Simulation summary

Calculations on YAu5 in P-62m, no. 189 with PET-OMat-S (machine-learned potential) yield an enthalpy of formation of -0.5 eV atom⁻¹.

Calculations on AgMn2GaTe4 in I-42m with SevenNet-l3i5 (machine-learned potential) yield an enthalpy of formation of -0.2 eV atom⁻¹.

With SCAN, we obtain for RbTaF6 in Fm-3m an enthalpy of formation of -3.5 eV atom⁻¹.

With HSE, we obtain for HfNi2Cu in I4/mmm an enthalpy of formation of -0.3 eV atom⁻¹.

Calculations on YPtAl in P-62m with GGA-PBEsol yield an enthalpy of formation of -1.1 eV atom⁻¹.

With revTPSS, we obtain for Sc4As3N in Pm-3m (remark: doubtful: it includes the strain energy of another functional's geometry) an enthalpy of formation of -1.3 eV atom⁻¹.

Calculations on CaAuCuSi2 in I-4m2, no. 119 with SCAN yield an enthalpy of formation of -0.5 eV atom⁻¹.

Calculations on SnPbGe10 in Cm, no. 8 with r²SCAN yield an enthalpy of formation of 0.1 eV atom⁻¹.

With LDA, we obtain for In3AlAs4 in Pmm2, no. 25 an enthalpy of formation of -0.3 eV atom⁻¹.

Calculations on La3In2Ga in P-3m1 with GGA-PBEsol yield an enthalpy of formation of -0.5 eV atom⁻¹.

Calculations on Cd2Zn5S5Te2 in R3m, no. 160 with vdW-DF2 yield an enthalpy of formation of -0.7 eV atom⁻¹.

Calculations on HfAu4Zn3 in P4/mmm with r²SCAN yield an enthalpy of formation of -0.3 eV atom⁻¹.

With HSE, we obtain for ScCu4Al in F-43m, no. 216 an enthalpy of formation of -0.3 eV atom⁻¹.

With r2SCAN+rVV10, we obtain for CoGe2 in Pnnm (remark: doubtful: it includes the strain energy of another functional's geometry) an enthalpy of formation of 0.0 eV atom⁻¹.

Calculations on TaV2C2 in Immm, no. 71 with SevenNet-l3i5 (machine-learned potential) yield an enthalpy of formation of -0.6 eV atom⁻¹.

Calculations on SnZn4Se5 in I-4m2, no. 119 with GGA-PBEsol yield an enthalpy of formation of -0.5 eV atom⁻¹.

With r2SCAN+SOC, we obtain for Ti4Pd in I4/mmm, no. 139 an enthalpy of formation of -0.2 eV atom⁻¹.

Calculations on Ta3VPt4Al4 in P-43m, no. 215 with HSE yield an enthalpy of formation of -0.8 eV atom⁻¹.

Calculations on MgSc2B6 in P6/mmm, no. 191 with r2SCAN+SOC yield an enthalpy of formation of -0.7 eV atom⁻¹.

With HSE, we obtain for Ag2Pd2AuSn in P1, no. 1 an enthalpy of formation of -0.3 eV atom⁻¹.

With MACE-MPA-0 (machine-learned potential), we obtain for trititanium tetranitride (Ti3N4) in C2/m, no. 12 an enthalpy of formation of -1.5 eV atom⁻¹.

With N12, we obtain for Ir3PtAl4 in Pmmm an enthalpy of formation of -0.9 eV atom⁻¹.

With rev-vdW-DF2, we obtain for OsAlO4 in P21/c, no. 14 (remark: doubtful: it includes the strain energy of another functional's geometry) an enthalpy of formation of -2.0 eV atom⁻¹.

Calculations on Fe5Al4Si in P4/mmm with HSE (remark: doubtful: the cell isn't fully relaxed) yield an enthalpy of formation of -0.1 eV atom⁻¹.

With HSE, we obtain for half-Heusler HfIrSb in F-43m an enthalpy of formation of -1.2 eV atom⁻¹.

With SevenNet-l3i5 (machine-learned potential), we obtain for PtPdAl2 in Fm-3m, no. 225 an enthalpy of formation of -0.9 eV atom⁻¹.

With r²SCAN, we obtain for YAg2Al3 in P6/mmm an enthalpy of formation of -0.4 eV atom⁻¹.

Calculations on BSbO4 in F-43m, no. 216 with GGA-PBEsol yield an enthalpy of formation of -1.5 eV atom⁻¹.

With r2SCAN+SOC, we obtain for ZrCu2Sn in P63/mmc an enthalpy of formation of -0.3 eV atom⁻¹.

With GGA-PBEsol, we obtain for Mg2HfZrAu4 in P4/mmm, no. 123 an enthalpy of formation of -0.6 eV atom⁻¹.

Calculations on KHf2N3 in P-3m1, no. 164 with PET-OMat-S (machine-learned potential) yield an enthalpy of formation of -1.5 eV atom⁻¹.

With PET-OMat-S (machine-learned potential), we obtain for Hg4Zn4S7Se in P3m1, no. 156 an enthalpy of formation of -0.4 eV atom⁻¹.